Calculated properties

Calculations on the gas-phase dissociative ionization e⁻ + nOctSH → CH3CH2CH2CH2CH2CH2CH2⁺ (rearranged) + CH2SH + 2 e⁻ (parent molecule: 1-octanethiol) with r2SCAN-D4//ωB97X-D3(BJ) (remark: not checked against measurements) yield a thermochemical threshold at 0 K of 9.98 eV.
With rev-vdW-DF2, we obtain for Cl adatom on Rh(111) precovered with 6.0 I atoms per nm² (lateral cell area: 1.01 nm²) a shortest Cl–Rh bond length between adsorbate and surface of 2.32 Å.